compound; space group; system; method; result
ordered Na₀.₇₅Li₀.₂₅S; P3̄m1; +2.4% equibiaxial strain in (0001), other strain components zero; PBE; calculated smallest valence-to-conduction band gap at the same k-point 1.379 eV
GeSb₄Si₂; P2₁/m; -; WC; average DOS within approximately ±0.4 eV of the Fermi level 0.354 states/eV per atom